Computed values

wurtzite-type GaN with lithium substituted on 4.17% and zirconium on 8.33% of the cation sites, stress-free, one quasi-random Ga42Zr4Li2N48 cell by r2SCAN+rVV10 -> mass per unit volume 5.916 g/cm3, effective polar phonon frequency perpendicular to c 539 cm^-1, effective polar phonon frequency along c 496 cm^-1
titanium-doped tetragonal-phase Hf$_{0.5}$Zr$_{0.5}$O$_{2}$ (P42/nmc), doping level 6.25% of cation sites, clamped to the polar phase's (111) plane at -1% biaxial strain, in its own lowest orientation, one quasi-random Hf15Zr15Ti2O64 cell by r2SCAN+rVV10 (remark: the tetragonal cell is distorted, and is tetragonal only on average) -> mass per unit volume 7.997 g/cm3, effective IR-active phonon frequency 232 cm^-1
C1 Ta1 (Fm-3m), random substitution of tantalum by titanium, 2.9 per 100 lattice sites, or 6% of the Ta sites by GGA-PBEsol -> mass per unit volume 14.1 g/cm3, volume change relative to the perfect crystal with the same number of lattice sites (uncertainty at least 0.5 percentage points) -0.5 %
ZrO$_{2}$:Sc (6.25 cat%) in the monoclinic P21/c phase with compensating V_O on 1.56% of sites, clamped to the polar phase's (001) plane at +2% biaxial strain, in its own lowest orientation, one quasi-random Zr30Sc2O63 cell by r2SCAN+rVV10 -> mass per unit volume 5.655 g/cm3, effective IR-active phonon frequency 350 cm^-1
solid Ru(C14H16) (C14H16 has SMILES CC(CCc1ccc[cH-]1)c1ccc[cH-]1), molecular crystal, space group P21/c, 4 formula units per primitive cell, hypothetical packing copied from the Fe analogue by rev-vdW-DF2 -> volumetric mass density 1.739 g/cm3, unit-cell length along the unique axis 7.935 Å
wurtzite-type ZnO with calcium substituted on 41.7% of the cation sites, stress-free, one quasi-random Zn28Ca20O48 cell by r2SCAN+rVV10 -> mass per unit volume 4.345 g/cm3, effective polar phonon frequency perpendicular to c 379 cm^-1, effective polar phonon frequency along c 278 cm^-1
Lu,Ta-codoped polar orthorhombic ZrO$_{2}$ (Pca2₁) with 12.5% Lu and 12.5% Ta on the cation sites, stress-free, one quasi-random Zr24Lu4Ta4O64 cell by r2SCAN+rVV10 -> mass per unit volume 7.109 g/cm3, effective IR-active phonon frequency 300 cm^-1
Ni1 Si2 (Fm-3m), chemical (antisite) disorder, long-range order parameter 0.50, where 1 is ordered and 0 random by GGA-PBEsol (remark: a cell changed shape, which a film might not allow; not fully relaxed) -> mass per unit volume 4.70 g/cm3, volume change relative to the perfect crystal with the same number of lattice sites (uncertainty at least 0.5 percentage points) 3.7 %
P21/c monoclinic Hf$_{0.5}$Zr$_{0.5}$O$_{2}$ with cation-site Ta (3.12%) and anion-site N (1.56%), stress-free, one quasi-random Zr16Hf15TaO63N cell by r2SCAN+rVV10 -> mass per unit volume 8.005 g/cm3, effective IR-active phonon frequency 350 cm^-1
amorphous As2Se3 by r2SCAN+rVV10 (remark: a learned potential made the glass) -> specific mass 4.47 g/cm3
Si2 W1 (I4/mmm), vacancies created by randomly removing Si atoms, 12.2 per 100 lattice sites, or 18% of the Si sites by GGA-PBEsol (remark: a cell changed shape, which a film might not allow) -> mass per unit volume 9.91 g/cm3, volume change relative to the perfect crystal with the same number of lattice sites (uncertainty at least 0.5 percentage points) -3.9 %
solid Hf(C9H18NO)3(NMe2) (C9H18NO has SMILES CC(C)(C)N=C([O-])C(C)(C)C), molecular crystal, space group P21/c, 4 formula units per primitive cell, hypothetical packing copied from the Zr analogue, an ordered model of a disordered crystal by rev-vdW-DF2 -> volumetric mass density 1.393 g/cm3, unit-cell length along the unique axis 17.169 Å
polar o-Hf$_{0.5}$Zr$_{0.5}$O$_{2}$ with 6.25% of the cations replaced by Ga and 1.56% of the O sites left vacant as compensation, (111) film at +2% biaxial strain, one quasi-random Hf15Zr15Ga2O63 cell by r2SCAN+rVV10 -> mass per unit volume 7.920 g/cm3, effective IR-active phonon frequency 275 cm^-1
Gd,Ta-codoped polar orthorhombic Hf$_{0.5}$Zr$_{0.5}$O$_{2}$ (Pca2₁) with 6.25% Gd and 6.25% Ta on the cation sites, stress-free, one quasi-random Hf14Zr14Gd2Ta2O64 cell by r2SCAN+rVV10 -> mass per unit volume 8.415 g/cm3, effective IR-active phonon frequency 302 cm^-1
solid Ru2(C5H4Me)2(CO)4, molecular crystal, space group P21/c, 2 formula units per primitive cell by rev-vdW-DF2 -> volumetric mass density 2.068 g/cm3, unit-cell length along the unique axis 11.897 Å
wurtzite GaN:Ge with 12.5% cation-site substitution and 4.17% of cation sites vacant for charge compensation, stress-free, one quasi-random Ga40Ge6N48 cell by r2SCAN+rVV10 -> mass per unit volume 5.995 g/cm3, effective polar phonon frequency perpendicular to c 544 cm^-1, effective polar phonon frequency along c 520 cm^-1
HfO$_{2}$:Ba (6.25 cat%) in the monoclinic P21/c phase with compensating V_O on 3.12% of sites, stress-free, one quasi-random Hf30Ba2O62 cell by r2SCAN+rVV10 -> mass per unit volume 9.786 g/cm3, effective IR-active phonon frequency 320 cm^-1
wurtzite-type GaN with indium substituted on 33.3% of the cation sites, (0001) film at +1% biaxial strain, one quasi-random Ga32In16N48 cell by r2SCAN+rVV10 -> mass per unit volume 6.431 g/cm3, effective polar phonon frequency perpendicular to c 504 cm^-1, effective polar phonon frequency along c 484 cm^-1
monoclinic (P21/c) HfO2 with Ca on 6.25% of the cation sites and compensating vacancies on 3.12% of the O sites, clamped to the polar phase's (001) plane at 0% biaxial strain, in its own lowest orientation, one quasi-random Hf30Ca2O62 cell by r2SCAN+rVV10 -> mass per unit volume 9.699 g/cm3, effective IR-active phonon frequency 343 cm^-1
amorphous Os2Al3, melt-quenched by GGA-PBEsol (remark: a learned potential made the glass) -> gravimetric density 10.3 g/cm3, volume change from the I4/mmm crystal with as many atoms (uncertain by 0.5 points or more) 8.9 %
solid Cu(C9H27Si4)(C5H8N2) (C9H27Si4 has SMILES C[Si](C)(C)[Si-]([Si](C)(C)C)[Si](C)(C)C, C5H8N2 has SMILES Cn1[c-][n+](C)cc1), molecular crystal, space group C2/c, 4 formula units per primitive cell by rev-vdW-DF2 -> volumetric mass density 1.175 g/cm3, unit-cell length along the unique axis 8.624 Å
polar o-ZrO$_{2}$ with 6.25% of the cations replaced by Y and 1.56% of the O sites left vacant as compensation, (001) film at -2% biaxial strain, one quasi-random Zr30Y2O63 cell by r2SCAN+rVV10 -> mass per unit volume 6.103 g/cm3, effective IR-active phonon frequency 313 cm^-1
Pt1 Si1 (Pnma), randomly located oxygen interstitial defects (O_i), 3.0 per 100 lattice sites by GGA-PBEsol (remark: the perfect host distorts too; many defects may have changed form on relaxing) -> mass per unit volume 12.2 g/cm3, volume change relative to the perfect crystal with the same number of lattice sites (uncertainty at least 0.5 percentage points) 2.3 %
charge-compensated wurtzite Al$_{0.83}$Sc$_{0.17}$N with 4.17% of the cation sites and 4.17% of the N sites vacant, stress-free, one quasi-random Al38Sc8N46 cell by r2SCAN+rVV10 -> mass per unit volume 3.193 g/cm3, effective polar phonon frequency perpendicular to c 626 cm^-1, effective polar phonon frequency along c 471 cm^-1